With harmonic transition-state theory on r²SCAN+rVV10//rev-vdW-DF2, we obtain for the dissociation step *CHC(C)C → *CHCC + *C on the (10-15) facet of Ru (remark: the same calculation in rev-vdW-DF2 missed its lab check on barriers) a log10 of the forward rate constant in s⁻¹ (200 °C) of 6.5, a log10 of the forward rate constant in s⁻¹ (300 °C) of 7.8, a log10 of the forward rate constant in s⁻¹ (400 °C) of 8.6 and a log10 of the backward rate constant in s⁻¹ (300 °C, per site at unit coverages) of -4.2. Calculations on *CHC(C)O → *CC(C)O + *H over Mo(321) with harmonic transition-state theory on RPBE//rev-vdW-DF2 yield a log10 of the forward rate constant in s⁻¹ (200 °C) of 3.8, a log10 of the forward rate constant in s⁻¹ (300 °C) of 5.5, a log10 of the forward rate constant in s⁻¹ (400 °C) of 6.7 and a log10 of the backward rate constant in s⁻¹ (300 °C, per site at unit coverages) of 4.2. With harmonic transition-state theory on rev-vdW-DF2, we obtain for the elementary step Rh(CH3)(PF3)2* + * → Rh(PF3)2* + CH3* on Rh(111) (remark: this method missed its lab check on barriers; DFT didn't follow the whole path) a log10 of the forward rate constant in s⁻¹ (200 °C) of 10.7, a log10 of the forward rate constant in s⁻¹ (300 °C) of 11.0, a log10 of the forward rate constant in s⁻¹ (400 °C) of 11.2 and a log10 of the backward rate constant in s⁻¹ (300 °C, per site at unit coverages) of 10.2. With harmonic transition-state theory on rev-vdW-DF2, we obtain for the elementary step CH2N(CH2)NH2* + * → CH2NCH2* + NH2* on Cu(111) (remark: this method missed its lab check on barriers) a log10 of the forward rate constant in s⁻¹ (200 °C) of 6.8, a log10 of the forward rate constant in s⁻¹ (300 °C) of 8.2, a log10 of the forward rate constant in s⁻¹ (400 °C) of 9.1 and a log10 of the backward rate constant in s⁻¹ (300 °C, per site at unit coverages) of -0.3. Calculations on the reaction IrH(PF3)4* + H* → Ir(PF3)4* + H2* on Si-terminated IrSi(011) (axes b < a < c) with harmonic transition-state theory on r²SCAN+rVV10//rev-vdW-DF2 (remark: the same calculation in rev-vdW-DF2 missed its lab check on barriers) yield a log10 of the forward rate constant in s⁻¹ (200 °C, per site at unit coverages) of 2.6, a log10 of the forward rate constant in s⁻¹ (300 °C, per site at unit coverages) of 4.5, a log10 of the forward rate constant in s⁻¹ (400 °C, per site at unit coverages) of 5.7 and a log10 of the backward rate constant in s⁻¹ (300 °C, per site at unit coverages) of 3.9. Calculations on the reaction Cu(dmap)2* → Cu(CH3N(CH3)CH2CH(CH2)O)(dmap)* + H* on Al-terminated θ-CuAl2(001) precovered with 3.8 CH3 per nm² (1.83 nm² cell, dmap: 1-dimethylamino-2-propoxide) with harmonic transition-state theory on optB88-vdW//rev-vdW-DF2 (remark: the same calculation in rev-vdW-DF2 missed its lab check on clean surfaces' barriers; the surface itself rearranges; the layer rearranges into a higher form than its reference, and a lower one may exist; the search may have missed a lower arrangement of the layer; may be too fast, as any rise to the separated fragments isn't counted) yield a log10 of the forward rate constant in s⁻¹ (200 °C) of -1.7, a log10 of the forward rate constant in s⁻¹ (300 °C) of 0.8, a log10 of the forward rate constant in s⁻¹ (400 °C) of 2.6 and a log10 of the reaction probability per collision from the gas (300 °C, if the layer doesn't block it) of 0.0. Calculations on the reaction Mo(N(CH3)2)* + H* → Mo* + HN(CH3)2* on Si-terminated tetragonal MoSi2(112) with harmonic transition-state theory on r²SCAN+rVV10//rev-vdW-DF2 (remark: the same calculation in rev-vdW-DF2 missed its lab check on barriers; the saddle is only one stage's, and another may be higher; DFT didn't follow the whole path) yield a log10 of the forward rate constant in s⁻¹ (200 °C, per site at unit coverages) of -4.7, a log10 of the forward rate constant in s⁻¹ (300 °C, per site at unit coverages) of -1.4, a log10 of the forward rate constant in s⁻¹ (400 °C, per site at unit coverages) of 0.8 and a log10 of the backward rate constant in s⁻¹ (300 °C, per site at unit coverages) of 5.8.